Simulation summary

compound & symmetry & system & theory & remark & E_strain [meV atom⁻¹] & uniaxial stress (+ tensile, − compressive) [GPa] \\
\hline
orthorhombic Sn4Cu & Ccce & +1% [010] uniaxial strain & PET-MAD-S 1.6 (machine-learned potential) & doubtful & 0.554 & 0.682 \\